First-principles data

Compound, Space group, System, Theory, Remark, Surface energy γ [J/m²]
(100)-oriented BaH2TeO2F4 surface, Pmn21, 4.1 Å film, HSE, -, 0.17
(001)-oriented intermetallic V3CrMn surface, Cmcm, 6.1 Å film, GGA-PBEsol, -, 3.32
vanadium gallium carbide V6Ga2C, I4/mmm, "(101) face, 8.8 Å film", r2SCAN+SOC, doubtful: it includes the strain energy of another functional's geometry, 2.38
(10-10)-oriented MgZn2-type Mg2Eu surface, -, 10.8 Å film, HSE, doubtful: it includes the strain energy of another functional's geometry, 0.59
Co2Cu5, C2/m, "(100) surface, 12.3 Å film", HSE, doubtful: it includes the strain energy of another functional's geometry, 1.42
SrGaTaO5, C2/c, "(010) surface, 9.2 Å film", WC, doubtful: it includes the strain energy of another functional's geometry, 2.26
Fr2KYBr6, Fm-3m, "(110) surface, 16.5 Å film", PET-MAD-S 1.6+D3(BJ) (machine-learned potential), -, 0.20
Mg2Rh3Ge2, R-3m, "(10-11) surface, 3.6 Å film", r2SCAN+SOC, doubtful: it includes the strain energy of another functional's geometry, 1.57
(100)-oriented intermetallic Zr2Co2Al surface, Immm, 6.0 Å film, HSE, doubtful: it includes the strain energy of another functional's geometry, 2.07
(10-10)-oriented intermetallic Y3PtAu2In3 surface, P-62m, 6.6 Å film, HSE, doubtful: it includes the strain energy of another functional's geometry, 1.41
(100)-oriented intermetallic V9Ir surface, C2/m, 12.0 Å film, r²SCAN, doubtful: it includes the strain energy of another functional's geometry, 3.42
potassium gold bromide KAuBr3, C2/m, "(100) face, 16.2 Å film", GGA-PBEsol, -, 0.13
(100)-oriented BeCd2SeTe2 surface, I-4m2, 4.2 Å film, GGA-PBEsol, -, 0.29
hafnium iridium gallium germanide Hf3Ir3GaGe2, P-62m, "(10-10) face, 22.5 Å film", r²SCAN, -, 2.57
(110)-oriented intermetallic Sr2MgSn surface, Fm-3m, 8.5 Å film, DFT-LDA, doubtful: it includes the strain energy of another functional's geometry, 0.64
(110)-oriented ordered Sc0.5In0.25Al0.25N surface, P4/mmm, 11.1 Å film, GGA-PBEsol, -, 0.99
(11-20)-oriented intermetallic YAgAl surface, P-6m2, 9.1 Å film, r²SCAN, "doubtful: the cells may differ in a second way, such as a distortion that only some of them made, so their differences needn't come from the stated change", 1.43
BaCaZnAs2, Cmc21, "(110) surface, 4.2 Å film", HSE, doubtful: it includes the strain energy of another functional's geometry, 0.66
titanium indium nitride Ti6In2N, Fm-3m, "(111) face, 19.1 Å film", r²SCAN, -, 1.79
V7Mo2, C2/m, "(100) surface, 9.0 Å film", GGA-PBEsol, -, 3.17
(001)-oriented Y2OS2 surface, P21/c, 6.7 Å film, GAM, doubtful: it includes the strain energy of another functional's geometry, 0.64
titanium niobium carbide TiNbC, R3m, "(11-20) face, 6.2 Å film", HSE, doubtful: it includes the strain energy of another functional's geometry, 3.19
(010)-oriented U2SbAsSe2 surface, P21/m, 6.0 Å film, GGA-PBEsol, -, 1.13
(11-20)-oriented intermetallic BaSrIrGa surface, R3m, 6.5 Å film, HSEsol+SOC, doubtful: it includes the strain energy of another functional's geometry, 0.68
LaSeO3F, P-1, "(010) surface, 13.4 Å film", SevenNet-0 (machine-learned potential), -, 0.45
(100)-oriented TlAsSe3 surface, P21, 14.3 Å film, BEEF-vdW, doubtful: it includes the strain energy of another functional's geometry, 0.27
(100)-oriented LaCN2F surface, Cmcm, 7.7 Å film, r2SCAN+SOC, doubtful: it includes the strain energy of another functional's geometry, 0.71
(110)-oriented intermetallic Sc4ZrRh surface, C2/m, 6.3 Å film, vdW-DF-cx, doubtful: it includes the strain energy of another functional's geometry, 1.80
zirconium manganese antimonide Zr5MnSb2, I4/mcm, "(100) face, 11.0 Å film", SevenNet-0 (machine-learned potential), -, 1.05
(100)-oriented TeSe5 surface, C2, 15.8 Å film, DFT-LDA, doubtful: it includes the strain energy of another functional's geometry, 0.59
hafnium tantalum silicide Hf2Ta3Si4, P21/c, "(010) face, 10.2 Å film", HISS, doubtful: it includes the strain energy of another functional's geometry, 2.83
(100)-oriented Ti5WGe2Si2 surface, Cmmm, 7.1 Å film, r²SCAN, -, 1.85